Calculated properties

When B trapped at a vacancy of Ta in Ta2C (space group P-3m1) (B next to 1 C and 4 Ta) is calculated with r2SCAN, the vibrational energy ħω of B in the fixed host (lowest of three modes) is 38 meV, the vibrational energy ħω of B in the fixed host (middle of three modes) is 65 meV and the vibrational energy ħω of B in the fixed host (highest of three modes) is 69 meV.
When an F atom (bonded to Ti, and to Hf of the surface) of intact adsorbed TiF4 on a-HfO2 functionalized with OH at 6.7 groups/nm² (0.84 nm⁻² coverage) is calculated with r2SCAN ΔSCF on r2SCAN+rVV10 geometries (remark: its lab check passed, but had no case like this; one small patch, and a learned potential made the glass; partly dissociated, with a bond stretched by over 18%; a bond of the surface opens), the core-level F 1s binding energy (from the vacuum level of the adsorbate-free surface, calibrated to one measured line) is 689.78 eV.